- a-InGaZnO4 cooled at a rate of 270 × 10¹² K/s, O atom (neighbours Zn at 2.03 Å (which has 5 O), In at 2.09 Å (4 O), Zn at 2.20 Å (5 O), In at 2.21 Å (6 O); 3.37 Å from the defect) at an O vacancy holding one H (charge 0; as H on metal; the missing O was bonded to 1 In, 1 Ga and 2 Zn; nearest metals Ga at 1.8 Å, Zn at 1.9 Å, Zn at 2.2 Å, In at 2.4 Å and Zn at 3.4 Å): HSE06 on r2SCAN geometries (remark: not checked against measurements; a learned potential made the glass; it may ionize in a larger cell; this form is never the stable one in HSE06) isotropic hyperfine interaction constant of the ¹⁷O nucleus -36.1 MHz, principal value of A(¹⁷O) with the smallest magnitude -26.4 MHz, intermediate-magnitude principal value of the ¹⁷O hyperfine tensor -26.6 MHz, oxygen-17 principal hyperfine parameter A of largest magnitude -55.3 MHz